Computed values

At the vdW-DF-cx level, zirconium diselenide [P3̄m1, #164] shows a net magnetization of 0.0 μB/atom.
At the r2SCAN+D4 level, HfGe₂F₈ [C2/m, #12] shows a net magnetization of 0.0 μB/atom.